DFT results

Within SG4, orthorhombic La3Al3Ga (No. 44) is found to have an average volume per atom of 26 Å3/atom. The (11-20) surface of In2S3 (R-3c) (9.9 Å film) was studied in HSE12s, where its electron affinity χ equals 5.3 eV. A neutral Hg antisite on the Te site (site 6 of 7) in monoclinic Cd5Hg2Te7 (No. 8) (42-atom host supercell, chemical potentials taken from the elemental phases) was studied in r²SCAN+D3(BJ)-ATM (remark: doubtful: it includes the strain energy of another functional's geometry), where its defect formation enthalpy ΔH_f equals 3.0 eV. monoclinic La3ScN2O3 (No. 8) was studied in PBEsol (remark: doubtful), where its hole effective mass m_h* harmonically averaged over directions equals 2.836 m_0. Within revPBE0, tetragonal Cs2MgBr2Cl2 (No. 139) is found to have an average volume per atom of 36 Å3/atom. Within r2SCAN, a W substitutional on Mn in orthorhombic MnAl6 (1 in every 4 substituted) is found to have a D(E) averaged from about 0.4 eV below to about 0.4 eV above E_F of 0.353 states/eV per atom. tetragonal La5In3 (No. 140) was studied in PBEsol, where its frequency of the lowest Γ-point optical mode (negative values denote imaginary frequencies) equals 37.87 cm⁻¹. tetragonal LaCoNiP2 (100) (No. 119) (5.7 Å thick film) was studied in BEEF-vdW (remark: doubtful), where its largest single-site spin moment (m_max) equals 0.000 μB. tetragonal AlPd11Sn4 (No. 123) (middle dopant–dopant configuration) was studied in PBEsol (remark: doubtful), where its defect pairing energy (negative when pairing is favourable) equals 1.107 eV. A (010) film of Li2TlCl3 (≈8-Å-thick layer, indices in the ordered crystal's lattice basis) was studied in HISS+SOC, where its ionisation energy equals 7.2 eV. Within optB86b-vdW, a neutral Ru antisite on the Al site in tetragonal RuCuAl4 (No. 123) (24-atom host supercell, chemical potentials taken from the elemental phases) (remark: doubtful: it includes the strain energy of another functional's geometry) is found to have a defect formation enthalpy ΔH_f of 1.2 eV. A Cu substitutional on Mn in tetragonal MnRh2S4 (No. 141) (1 in every 4 substituted) was studied in PBEsol+SOC, where its calculated largest gap near E_F equals 0.273 eV and its calculated E_gap (HOMO-LUMO) equals 0.000 eV. Within GW (G0W0 from r²SCAN), triclinic YCuMoWO8 (No. 1) is found to have an energy at which optical absorption first reaches 10 per micrometre of 2.106 eV, a reflectance R at λ = 589 nm of 26.16 %, an index of refraction at 589 nm of 3.014, an extinction coefficient at 589 nm of 0.466, an index of refraction at 193 nm of 2.189 and an extinction coefficient at 193 nm of 1.465. Within BLYP, a Sn substitutional on In in D019 Ni3In (1 in every 6 substituted) (remark: doubtful: the average over energy may be far from the value at the Fermi level itself, and can even change the other way) is found to have a spin polarisation in the vicinity of the Fermi level of -13.14 %. Within revTPSS, K4ZnAsP (R3m) is found to have an average volume per atom of 35 Å3/atom. orthorhombic CrCo (001) (No. 51) (17.2 Å thick film) was studied in LDA, where its D(E) averaged from about 0.2 eV below to about 0.2 eV above E_F equals 1.111 states/eV per atom. Within PBEsol, monoclinic ordered Cd0.25Hg0.25Zn0.5Se0.625S0.375 (No. 6) is found to have a ρ of 5.939 g/cm^3, an avg. NN distance r_NN of 2.440 Å, a lattice parameter along the a axis of 7.040 Å, a lattice constant b of 4.066 Å, a c of 13.67 Å and an angle β between the conventional lattice vectors a and c of 99.91 degrees. Within r2SCAN, monoclinic Ru6Cu2IrCo6 (No. 8) (remark: not the ground state) is found to have a magnetic moment of 1.0 Bohr magnetons per atom. tetragonal ordered In0.8Ga0.2P (No. 82) was studied in PBEsol, where its average volume per atom equals 24 Å3/atom. tetragonal LaZrSi (100) (No. 129) (8.5 Å thick film) was studied in AM05, where its D(E) averaged from about 0.2 eV below to about 0.2 eV above E_F equals 0.988 states/eV per atom. Cd substituting for Al in In3GaAl2N6 (C2) (1 in 8) was studied in optB86b-vdW (remark: doubtful: it includes the strain energy of another functional's geometry), where its substitution energy E_sub equals 5.4 eV. Within HISS, orthorhombic ordered Sr0.5Ca2.5Sn5 (No. 38) is found to have an average volume per atom of 29 Å3/atom. hexagonal GeSb4Te7 was studied in r²SCAN+rVV10, where its lattice parameter along the a axis equals 4.275 Å and its c equals 23.84 Å. Experiment gives GeSb4Te7 (P-3m1) a = 4.21, c = 23.65 Å (hexagonal). orthorhombic ordered TiW0.5Mo0.5S4 (No. 25) was studied in LDA, where its D(E) averaged from about 0.4 eV below to about 0.4 eV above E_F equals 0.575 states/eV per atom.